Calculated properties

| Crystal | Symmetry | Case | Functional | Calculated band gap [eV] |
|---|---|---|---|---|
| CsGeSbCl6 | P312 | on the lattice of CsGeSbBr6 | LDA | 2.6 |